Computed values

uncovered (100) face of copper, Cl atom (bonded to 4 Cu of the surface; one of 2 alike) of reacted Cl2 (split into 2 × Cl (on Cu)), surface concentration Γ = 0.99 nm⁻² / RPBE ΔSCF on r2SCAN+rVV10 geometries (remark: other products may be lower) / Cl 2p3/2 core-level binding energy relative to E<sub>F</sub> (calibrated against one experimental peak) 198.75 eV
sinoite (disilicon dinitride oxide), Al<sub>Si</sub>-Al<sub>Si</sub> complex, charge 0, spin 1, about C1 symmetry, nucleus: Si with 1 O at 1.61 Å and 3 N at 1.67 to 1.77 Å, 3.38 Å from the atom with the most spin / HSE06 hybrid DFT (remark: the isotropic part lacks core polarization) / ²⁹Si isotropic hf coupling (A<sub>xx</sub> + A<sub>yy</sub> + A<sub>zz</sub>)/3 13.8 MHz / ²⁹Si anisotropic HFCC A<sub>aniso</sub> (A∥ = A<sub>iso</sub> + 2A_aniso) 0.31 MHz